r2SCAN+rVV10 run on K-struvite (KMgPO4·6H2O) (remark: has imaginary modes) finished: largest imaginary phonon frequency = -36 cm^-1, frequency of the highest phonon mode = 3528 cm^-1, highest Γ-point LO phonon wavenumber = 3528 cm^-1
r2SCAN+U run on cubic perovskite strontium manganese trioxide finished: Sr root mean square displacement (1D RMSD) at 298 K = 0.068 Å, Mn root mean square displacement (1D RMSD) at 298 K = 0.050 Å, O root mean square displacement (1D RMSD) at 298 K = 0.086 Å